DFT (r2SCAN) predicts that TiNbGaC (P-6m2) has an average DOS within approximately ±0.4 eV of the Fermi level of 0.312 states/eV per atom.
rev-vdW-DF2 gives Bi_{Sb} in trigonal HgSb2 (P-3m1) (8.33% Bi) an average DOS within approximately ±0.4 eV of the Fermi level of 0.344 states/eV per atom.